Calculated properties

r²SCAN run on CuPuSnS3 (P21/m) finished: V/N = 23.0 Å³/atom
r²SCAN run on Hf2Au2Zn15 (R-3m) finished: reflectance dip wavelength = 560 nm, dip reflectance = 52 %
r²SCAN run on Rh2CuBi (Fm-3m) finished: imaginary part of the dielectric constant due to interband transitions at 0.5 eV = 20, imaginary part of the dielectric constant due to interband transitions at 0.75 eV = 30, imaginary part of the dielectric constant due to interband transitions at 1 eV = 29, imaginary part of the dielectric constant due to interband transitions at 1.25 eV = 29, imaginary part of the dielectric constant due to interband transitions at 1.5 eV = 25, imaginary part of the dielectric constant due to interband transitions at 2 eV = 14
r²SCAN run on FeOTe (Cmmm) finished: unsigned on-site spin magnetic moment (Fe, w/ SOC) = 3.39 μB
r²SCAN run on Y3ScAu4 (P4/mmm) finished: computed band gap in the presence of spin-orbit coupling = 0.00 eV
r2SCAN+rVV10 run on KHg2InSe4 (I222) finished: occupation n_5p per In atom = 1.6, occupation n_4p per Se atom = 4.8, Se 4p-band center vs. VBM (occupied states) = -1.55 eV
r²SCAN run on ThOS (P4/nmm) finished: electric field gradient Vzz at Th = 2.36 ×10²¹ V/m², ηQ(Th) = 0.00, unsigned quadrupole coupling constant (QCC) of Th = 178 MHz, maximum thorium nuclear quadrupole resonance (NQR) frequency = 53.4 MHz, electric field gradient Vzz at O = 0.62 ×10²¹ V/m², ηQ(O) = 0.00
r²SCAN run on NpSn3 (Pm-3m), 119Sn Mössbauer spectrum finished: electric field gradient Vzz at Sn = 17.7 ×10²¹ V/m²
r²SCAN run on NaCl-type TmS finished: intensity reflection coefficient at 450 nm = 52 %, intensity reflection coefficient at 550 nm = 82 %, intensity reflection coefficient at 633 nm = 89 %, intensity reflection coefficient at 650 nm = 89 %
r²SCAN run on Mg3Ir5B2 (P4/mbm) finished: small-sphere absorption in water over the 400–700 nm range = 21 μm²/μm³, small-sphere absorption in water over the 700–1350 nm range = 6.3 μm²/μm³
r²SCAN run on CrU2Se6 (P21/c) finished: net magnetic moment μ = 0.68 μB/atom
r²SCAN run on Cs2CdPdF6 (I4/mmm) finished: E_hull = 42 meV/atom, cohesive energy Ec = 3.57 eV/atom, volumetric mass density = 5.34 g/cc
r²SCAN run on NiPt2Sn4 (R-3m) finished: imaginary part of the dielectric constant due to interband transitions at 0.5 eV = 25, imaginary part of the dielectric constant due to interband transitions at 0.75 eV = 39, imaginary part of the dielectric constant due to interband transitions at 1 eV = 34, imaginary part of the dielectric constant due to interband transitions at 1.25 eV = 21, imaginary part of the dielectric constant due to interband transitions at 1.5 eV = 20, imaginary part of the dielectric constant due to interband transitions at 2 eV = 19
r2SCAN+rVV10 run on La4SnSbSe2 (P2/m) finished: computed E_gap = 0.00 eV
r2SCAN+rVV10 run on C23H15NO (P-1) finished: electron effective mass for density of states calculations = 3.7 m_0, conduction band effective density of states Nc at 300 K = 1.8e+20 cm^-3, spacing of the two lowest CBs = 0.28 eV, mh* = 11 m_0, hole DOS effective mass = 8.4 m_0, effective DOS Nv (T = 300 K) = 6.1e+20 cm^-3
r²SCAN run on Ra2SrPoO6 (R-3) finished: enthalpy of formation = -2.28 eV/atom